## (101) surface of α-cristobalite SiO₂ with 4.9 Q³ silanols per nm², reaction O-ZnCl* + H2O → O-Zn(OH)* + HCl (co-reactant's ligand exchange; following O-H* + ZnCl2 → O-ZnCl* + HCl; the grafted Zn is bonded to one O and one OH of the surface), 1.63 nm² supercell
transition-state theory on HSE06-D3(BJ)//r2SCAN+rVV10 with a CCSD(T) cluster correction results
remark: r2SCAN+rVV10 missed its lab check on barriers; the products lie above the transition state
log10 of the barrier-crossing rate in s⁻¹ per vacant site from the gas phase at 300 °C and 1 Torr: -3.3
log10 of the barrier-crossing rate in s⁻¹ per vacant site from the gas phase at 400 °C and 1 Torr: -2.5
log10 of the first-order rate constant in s⁻¹ for barrier crossing from the adsorbed state at 100 °C: -8.9
log10 of the first-order rate constant in s⁻¹ for barrier crossing from the adsorbed state at 200 °C: -4.5
log10 of the first-order rate constant in s⁻¹ for barrier crossing from the adsorbed state at 300 °C: -1.6
log10 of the first-order rate constant in s⁻¹ for barrier crossing from the adsorbed state at 400 °C: 0.4

## NH₂/NH-terminated β-Si₃N₄(0001) (6.0 and 6.0 nm⁻², respectively), reaction N-H* + TiF4 → N-TiF3* + HF (first ligand exchange), 1.50 nm² supercell
transition-state theory on r2SCAN+rVV10 results
remark: this method missed its lab check on barriers; the products lie above the transition state
log10 of the barrier-crossing rate in s⁻¹ per vacant site from the gas phase at 300 °C and 1 Torr: 0.2
log10 of the barrier-crossing rate in s⁻¹ per vacant site from the gas phase at 400 °C and 1 Torr: 0.4
log10 of the first-order rate constant in s⁻¹ for barrier crossing from the adsorbed state at 100 °C: -4.6
log10 of the first-order rate constant in s⁻¹ for barrier crossing from the adsorbed state at 200 °C: -0.8
log10 of the first-order rate constant in s⁻¹ for barrier crossing from the adsorbed state at 300 °C: 1.7
log10 of the first-order rate constant in s⁻¹ for barrier crossing from the adsorbed state at 400 °C: 3.4

## clean (110) face of GaSb, reaction Al(CH3)3(g) → Al(CH3)2* + CH3* (dissociative adsorption; Al(CH3)2 goes to the Sb atom and CH3 to the Ga atom) at two bonded surface atoms (bare Ga and bare Sb), 1.58 nm² surface cell
transition-state theory on rev-vdW-DF2//r2SCAN+rVV10 results
remark: r2SCAN+rVV10 missed its lab check on barriers
log10 r (r in s⁻¹ per free site), from the gas phase at 1 Torr and 400 °C: 2.2
log10 r (r in s⁻¹ per free site), from the gas phase at 1 Torr and 550 °C: 1.8
log10 r (r in s⁻¹ per free site), from the gas phase at 1 Torr and 700 °C: 1.5
log₁₀ of the first-order rate constant for reaction from the adsorbed state, in s⁻¹, at 400 °C: 11.5
log₁₀ of the first-order rate constant for reaction from the adsorbed state, in s⁻¹, at 550 °C: 11.7
log₁₀ of the first-order rate constant for reaction from the adsorbed state, in s⁻¹, at 700 °C: 11.8

## bare GaP(110), etch step PF3(g) → F (on 1 Ga) + PF2 (on 1 P) (PF3 breaking its P-F bond), 1.25 nm² cell
transition-state theory on ωB97M-V//r2SCAN+rVV10 results
remark: not checked against measurements
log10 r (r in s⁻¹ per free site) from the gas phase at 1 Torr, 25 °C: -4.2
log10 r (r in s⁻¹ per free site) from the gas phase at 1 Torr, 250 °C: -2.0
log10 r (r in s⁻¹ per free site) from the gas phase at 1 Torr, 600 °C: -0.6
log10 of the first-order rate constant in s⁻¹ for reaction of the adsorbed reactant at 25 °C: 0.6
log10 of the first-order rate constant in s⁻¹ for reaction of the adsorbed reactant at 250 °C: 5.4
log10 of the first-order rate constant in s⁻¹ for reaction of the adsorbed reactant at 600 °C: 8.1

## Si₀.₅Ge₀.₅(100)-(2×1) with its dimer atoms each bearing one F, etch step F2(g) → F (on a further Si and a further Ge) + F (on the site's own Ge), with the surface's Si-Ge parted (the first reaction of F2 near the Ge-Ge back bond of (*Ge)GeF3; once the site has reacted with 2 F2), 1.22 nm² surface cell
transition-state theory on r2SCAN+rVV10 results
remark: this method missed its lab check on barriers; a lower path may exist; another bond may react more easily; one random arrangement of the alloy; the saddle may be that of another motion
log10 r (r in s⁻¹ per free site) from the gas phase at 1 Torr, 25 °C: 4.9
log10 r (r in s⁻¹ per free site) from the gas phase at 1 Torr, 250 °C: 4.3
log10 r (r in s⁻¹ per free site) from the gas phase at 1 Torr, 600 °C: 4.1

## clean Ge(001)-2×1, reaction SiHCl3(g) → SiCl3* + H* (dissociative adsorption; SiCl3 goes to the Sn atom and H to the Ge atom) at the two atoms of one dimer (bare Ge and bare Sn), 2.56 nm² cell
transition-state theory on HSE06-D3(BJ)//r2SCAN+rVV10 results
remark: r2SCAN+rVV10 missed its lab check on barriers
log10 r (r in s⁻¹ per free site), from the gas phase at 1 Torr and 300 °C: -1.8
log10 r (r in s⁻¹ per free site), from the gas phase at 1 Torr and 400 °C: -1.3
log10 r (r in s⁻¹ per free site), from the gas phase at 1 Torr and 500 °C: -1.0
log₁₀ of the first-order rate constant for reaction from the adsorbed state, in s⁻¹, at 300 °C: 4.3
log₁₀ of the first-order rate constant for reaction from the adsorbed state, in s⁻¹, at 400 °C: 5.4
log₁₀ of the first-order rate constant for reaction from the adsorbed state, in s⁻¹, at 500 °C: 6.2

## otherwise H-terminated Si(110), reaction GeCl4(g) → GeCl3* + Cl* (dissociative adsorption) at two top atoms that face each other across a trough (bare Si and bare Si), 1.25 nm² surface cell
transition-state theory on r2SCAN+rVV10 results
remark: this method missed its lab check on barriers
log10 r (r in s⁻¹ per free site), from the gas phase at 1 Torr and 400 °C: 4.1
log10 r (r in s⁻¹ per free site), from the gas phase at 1 Torr and 600 °C: 3.7
log10 r (r in s⁻¹ per free site), from the gas phase at 1 Torr and 800 °C: 3.5
log10 r (r in s⁻¹ per free site), from the gas phase at 1 Torr and 1000 °C: 3.5

## α-AlF₃(112̄0), ligand transfer F* + SiHCl(CH3)2 → Cl* + SiHF(CH3)2, which hands Cl to a top Al atom (originally bonded to 5 F), 1.39 nm² surface cell
transition-state theory on HSE06-D3(BJ)//r2SCAN+rVV10 results
remark: r2SCAN+rVV10 missed its lab check on barriers; a lower path may exist; the products lie above the transition state
log10 r (r in s⁻¹ per free site) from the gas phase at 1 Torr, 150 °C: 1.3
log10 r (r in s⁻¹ per free site) from the gas phase at 1 Torr, 250 °C: 1.0
log10 r (r in s⁻¹ per free site) from the gas phase at 1 Torr, 350 °C: 0.9
log10 of the first-order rate constant in s⁻¹ for reaction of the adsorbed reactant at 150 °C: 2.7
log10 of the first-order rate constant in s⁻¹ for reaction of the adsorbed reactant at 250 °C: 4.6
log10 of the first-order rate constant in s⁻¹ for reaction of the adsorbed reactant at 350 °C: 5.9

## chlorinated α-Al₂O₃(0001) (5.1 nm⁻² terminal Cl, 5.1 nm⁻² bridging OH), reaction O-H* + AlCl3 → O-AlCl2* + HCl (first ligand exchange), 1.37 nm² supercell
transition-state theory on RPBE//r2SCAN+rVV10 results
remark: r2SCAN+rVV10 missed its lab check on barriers; a higher saddle may lie on the way; this method's largest rise lies between other states
log10 of the barrier-crossing rate in s⁻¹ per vacant site from the gas phase at 100 °C and 1 Torr: -42.4
log10 of the barrier-crossing rate in s⁻¹ per vacant site from the gas phase at 200 °C and 1 Torr: -33.6
log10 of the barrier-crossing rate in s⁻¹ per vacant site from the gas phase at 300 °C and 1 Torr: -27.8
log10 of the barrier-crossing rate in s⁻¹ per vacant site from the gas phase at 400 °C and 1 Torr: -23.7

## 4H-SiC(0001):H, reaction SiH4(g) + H* → SiH3* + H2(g) (exchange with a surface group; the molecule's Si atom gives one of its own H atoms to the leaving group, and takes the surface's) at a surface Si atom, 0.98 nm² surface cell
transition-state theory on r2SCAN+rVV10 results
remark: not checked against measurements
log10 r (r in s⁻¹ per free site), from the gas phase at 1 Torr and 1100 °C: -1.7
log10 r (r in s⁻¹ per free site), from the gas phase at 1 Torr and 1350 °C: -0.3
log10 r (r in s⁻¹ per free site), from the gas phase at 1 Torr and 1600 °C: 0.7

## GaAs (001) (clean, c(4x4) alpha phase), reaction Si2H6(g) → SiH3* + SiH3* (dissociative adsorption; SiH3 goes to the Ga atom and SiH3 to the As atom) at the two atoms of one dimer (bare Ga and bare As), middle dimer in its block, cell area 1.28 nm²
transition-state theory on rev-vdW-DF2//r2SCAN+rVV10 results
remark: r2SCAN+rVV10 missed its lab check on barriers
log10 r (r in s⁻¹ per free site), from the gas phase at 1 Torr and 400 °C: -3.5
log10 r (r in s⁻¹ per free site), from the gas phase at 1 Torr and 550 °C: -2.4
log10 r (r in s⁻¹ per free site), from the gas phase at 1 Torr and 700 °C: -1.7
log₁₀ of the first-order rate constant for reaction from the adsorbed state, in s⁻¹, at 400 °C: 4.5
log₁₀ of the first-order rate constant for reaction from the adsorbed state, in s⁻¹, at 550 °C: 6.0
log₁₀ of the first-order rate constant for reaction from the adsorbed state, in s⁻¹, at 700 °C: 7.0

## monolayer WSe2, etch step ClF3(g) → ClF2 (near the surface, with no covalent bond to it) + F (on 1 Se), where the ClF2 is held as an anion (ClF3 breaking its Cl-F bond), 1.51 nm² cell
transition-state theory on rev-vdW-DF2//r2SCAN+rVV10 results
remark: not checked against measurements
log₁₀ of the barrier-crossing rate (s⁻¹ per free site) from the gas phase at 600 °C and 1 Torr: 4.5
base-10 logarithm of the first-order rate constant in s⁻¹ for reaction of the adsorbed reactant at 25 °C: 11.0
base-10 logarithm of the first-order rate constant in s⁻¹ for reaction of the adsorbed reactant at 250 °C: 11.7
base-10 logarithm of the first-order rate constant in s⁻¹ for reaction of the adsorbed reactant at 600 °C: 12.1

## fluorinated monoclinic ZrO2(-111), with 18.0 F per nm², ligand transfer F* + SiCl(CH3)3 → Cl* + SiF(CH3)3, which hands Cl to a top Zr atom (originally bonded to 5 F and 3 O), 1.33 nm² cell
transition-state theory on RPBE//r2SCAN+rVV10 results
remark: r2SCAN+rVV10 missed its lab check on barriers; a lower path may exist; the starting site has a lower form; the surface is metastable, as it has a lower form
log10 r (r in s⁻¹ per free site) from the gas phase at 1 Torr, 150 °C: -20.8
log10 r (r in s⁻¹ per free site) from the gas phase at 1 Torr, 250 °C: -16.9
log10 r (r in s⁻¹ per free site) from the gas phase at 1 Torr, 350 °C: -14.1

## hydrogen-terminated germanium (111) with one Ge-H bond per top-layer atom, etch step (*Ge)GeCl3 + H2O(g) → *GeH + GeCl3(OH)(g) (H2O breaking the last Ge-Ge back bond), 1.25 nm² surface cell
transition-state theory on HSE06-D3(BJ)//r2SCAN+rVV10 with a ωB97M-V cluster correction results
remark: r2SCAN+rVV10 missed its lab check on barriers
log₁₀ of the barrier-crossing rate (s⁻¹ per free site) from the gas phase at 25 °C and 1 Torr: -36.1
log₁₀ of the barrier-crossing rate (s⁻¹ per free site) from the gas phase at 250 °C and 1 Torr: -19.6
log₁₀ of the barrier-crossing rate (s⁻¹ per free site) from the gas phase at 600 °C and 1 Torr: -10.7
base-10 logarithm of the first-order rate constant in s⁻¹ for reaction of the adsorbed reactant at 25 °C: -30.5
base-10 logarithm of the first-order rate constant in s⁻¹ for reaction of the adsorbed reactant at 250 °C: -12.8

## GaN(112̄0) (clean surface), reaction AsH3(g) → AsH2* + H* (dissociative adsorption; AsH2 goes to the Ga atom and H to the N atom) at two bonded surface atoms (bare Ga and bare N), 1.14 nm² supercell
transition-state theory on HSE06-D3(BJ)//r2SCAN+rVV10 results
remark: r2SCAN+rVV10 missed its lab check on barriers; a higher saddle may lie on the way
log10 of the barrier-crossing rate in s⁻¹ per vacant site from the gas phase at 700 °C and 1 Torr: 2.0
log10 of the barrier-crossing rate in s⁻¹ per vacant site from the gas phase at 900 °C and 1 Torr: 2.3
log10 of the barrier-crossing rate in s⁻¹ per vacant site from the gas phase at 1100 °C and 1 Torr: 2.5
log10 of the first-order rate constant in s⁻¹ for barrier crossing from the adsorbed state at 700 °C: 7.5
log10 of the first-order rate constant in s⁻¹ for barrier crossing from the adsorbed state at 900 °C: 8.5
log10 of the first-order rate constant in s⁻¹ for barrier crossing from the adsorbed state at 1100 °C: 9.2

## hydroxylated m-HfO₂(1̄11), OH_t = 2.3 nm⁻² and OH_br = 2.3 nm⁻² (t = terminal, br = bridging), reaction O-W(NtBu)2(NMe2)* + H2O → O-W(NtBu)2(OH)* + HNMe2 (co-reactant's ligand exchange; following O-H* + W(NtBu)2(NMe2)2 → O-W(NtBu)2(NMe2)* + HNMe2; the grafted W is bonded to two O of the surface), 1.31 nm² surface cell
transition-state theory on r2SCAN+rVV10 results
remark: this method missed its lab check on barriers; a higher saddle may lie on the way; the barrier may be largely the molecule's release from another site
log10 r (r in s⁻¹ per free site), from the gas phase at 1 Torr and 300 °C: -4.1
log10 r (r in s⁻¹ per free site), from the gas phase at 1 Torr and 400 °C: -3.0
log₁₀ of the first-order rate constant for reaction from the adsorbed state, in s⁻¹, at 100 °C: -13.8
log₁₀ of the first-order rate constant for reaction from the adsorbed state, in s⁻¹, at 200 °C: -7.9
log₁₀ of the first-order rate constant for reaction from the adsorbed state, in s⁻¹, at 300 °C: -4.0
log₁₀ of the first-order rate constant for reaction from the adsorbed state, in s⁻¹, at 400 °C: -1.3

## otherwise uncovered (110) surface of InAs, reaction H2(g) + Cl* → H* + HCl(g) (exchange with a surface group; the molecule's H atom bonds to the surface group's Cl atom, and the rest of the molecule stays on the surface) at a surface In atom, adjacent As-H group, surface supercell of 1.57 nm²
transition-state theory on RPBE//r2SCAN+rVV10 results
remark: not checked against measurements; a lower path may exist
log10 r (r in s⁻¹ per free site), from the gas phase at 1 Torr and 400 °C: -9.1
log10 r (r in s⁻¹ per free site), from the gas phase at 1 Torr and 550 °C: -6.7
log10 r (r in s⁻¹ per free site), from the gas phase at 1 Torr and 700 °C: -5.1

## clean (111) surface of Ir, reaction WF6 → WF5* + F* (dissociative adsorption), 1.02 nm² surface cell
transition-state theory on RPBE//r2SCAN+rVV10 results
remark: r2SCAN+rVV10 missed its lab check on barriers; the saddle may be that of another motion
log10 r (r in s⁻¹ per free site), from the gas phase at 1 Torr and 100 °C: -23.4
log10 r (r in s⁻¹ per free site), from the gas phase at 1 Torr and 200 °C: -18.2
log10 r (r in s⁻¹ per free site), from the gas phase at 1 Torr and 300 °C: -14.8
log10 r (r in s⁻¹ per free site), from the gas phase at 1 Torr and 400 °C: -12.3

## fluorinated (110) surface of rutile TiO₂ carrying 5.2 F/nm² in terminal positions and 5.2 F/nm² in bridging positions, etch step *TiF + HCl(g) → *TiF-Cl + H (on 1 O) (HCl splitting its H-Cl bond), 1.15 nm² surface cell
transition-state theory on ωB97M-V//r2SCAN+rVV10 results
remark: not checked against measurements; sensitive to the slab's thickness; the surface is metastable, as it has a lower form
log10 r (r in s⁻¹ per free site) from the gas phase at 1 Torr, 25 °C: -24.5
log10 r (r in s⁻¹ per free site) from the gas phase at 1 Torr, 250 °C: -13.0
log10 r (r in s⁻¹ per free site) from the gas phase at 1 Torr, 600 °C: -6.8
log10 of the first-order rate constant in s⁻¹ for reaction of the adsorbed reactant at 25 °C: -18.5
log10 of the first-order rate constant in s⁻¹ for reaction of the adsorbed reactant at 250 °C: -5.9